Calculated properties

| Compound | Symmetry | System | Functional | Remark | Highest zone-center phonon [cm-1] | observed |
|---|---|---|---|---|---|---|
| tetragonal HfZrInGa | P4mm, #99 | - | SevenNet-l3i5 (machine-learned potential) | doubtful: it relaxed to a cell whose proportions differ from the given one's by over 8%; without LO-TO splitting | 175 | - |
| orthorhombic InGa3As4 | Amm2, #38 | - | DFT-PBEsol | without LO-TO splitting | 252 | - |
| orthorhombic BaSrBeAs2 | Cmc2_1, #36 | - | PET-OMAD-S (machine-learned potential) | without LO-TO splitting | 508 | - |
| Cs5AgCl4 | I4/mmm | - | DFT-r2SCAN | without LO-TO splitting | 135 | - |
| tetragonal SrLa2Hg3 | P4/mmm, #123 | - | DFT-r2SCAN | without LO-TO splitting | 105 | - |
| cubic Y2Rh | Fm-3m, #225 | - | DFT-PBEsol | without LO-TO splitting | 171 | - |
| B3 AlP | - | - | DFT (LDA) | without LO-TO splitting | 440 | zone-centre TO phonon 54.62 meV, or 440.5 cm⁻¹ (zincblende, 300 K) |
| monoclinic AlB2N3 | Cm, #8 | under 7.5 GPa | rev-vdW-DF2 | without LO-TO splitting | 1323 | - |
| Ti3NiN | Cmcm | on the lattice of Zr3NiN | DFT-PBEsol | without LO-TO splitting | 413 | - |
| B2 IrAl | Pm-3m | +2.25% biaxial strain in the (110) plane | DFT-r2SCAN | without LO-TO splitting | 304 | - |
| monoclinic Pb3SnSe4 | C2/m, #12 | - | DFT-PBEsol | without LO-TO splitting | 143 | - |
| β1-Cu3Al | Fm-3m, #225 | (111) biaxial strain, ε = -1% | EAM (force field) | without LO-TO splitting | 280 | - |